Crystal & System & Method & Remark & Result \\
\hline
C dangling bond (backed by three C, a C on a Si site of the top layer) with added Br near the interface of SiO2 on the polar faces of 4H-SiC (model 4) & 1.1 Å into the 4H-SiC from interface 1, the Si face, (0001), of 4H-SiC against SiO2 & r²SCAN & one site in one model; the site was built around H, so may be tight; a lower structure may be missing; its depth differs with its charge; not checked against measurements & passivation reaction energy referenced to Br$_2$ molecules, with the Fermi level at midgap of 4H-SiC (negative = exothermic) -0.48 eV; HBr-based passivation reaction energy with 1/2 H$_2$ by-product (negative if exothermic), Fermi energy at mid-gap of 4H-SiC 0.05 eV \\
wurtzite gallium(III) nitride & vacancy on the Ga sublattice complexed with a S-for-N substitution (VGa–SN), in its lowest form at each charge & r²SCAN & not checked against measurements & V$_{rel}$ (q = 0) 9.0 Å^3; strain derivative of the formation energy in charge state 0 under tensile biaxial strain in the (001) plane -160 meV/%; strain derivative of the defect formation energy for uniaxial stress along [100] (tensile strain positive), charge state 0, minimum over defect orientations -71 meV/%; strain derivative of the defect formation energy for uniaxial stress along [100] (tensile strain positive), charge state 0, maximum over defect orientations -31 meV/% \\
α-aluminium oxide & Cl-for-O substitution complexed with a Cl-for-O substitution (ClO–ClO), charge +1, spin 1/2, about C1 symmetry, nucleus: Cl with 3 Al at 2.13 to 2.31 Å, part of the defect, 2.79 Å from the atom with the most spin & DD-PBE0 on HSE06 geometries & this charge is never the stable one; the isotropic part lacks core polarization & Fermi contact term for ³⁵Cl 1.64 MHz; anisotropic ³⁵Cl hyperfine parameter b (A∥ = a + 2b) 0.15 MHz \\
Hf(NH$_2$)Br$_4$(ads) → Hf(NH$_2$)Br$_3$(ads) + Br(ads) on HfN(100) with mixed Hf/N termination & - & RPBE//rev-vdW-DF2 & this method puts whole depositions too far uphill & reaction energy at infinite separation of the adsorbed species -0.58 eV \\